Computed values

formula & system & method & remark & IR int. loss (normalized per cell, height-matched single line) [km/mol] \\
\hline
α-cristobalite SiO$_2$(101) slab bearing 4.9 single silanols (≡Si-OH) per square nanometer of surface & loss peak (mostly the symmetric C-H stretch of CH3 bonded to O) in the infrared difference spectrum (after less before, reacting groups only, field normal to the surface, 20 cm-1 line width) of the step O-Hf(OMe)3* + H2S → O-Hf(OMe)2(SH)* + MeOH (earlier: Hf(OMe)4 monomer binds at O-H and loses OMe as MeOH), 1.6 nm² supercell & r2SCAN+rVV10 & not checked against measurements; the product may have lower forms & 53 \\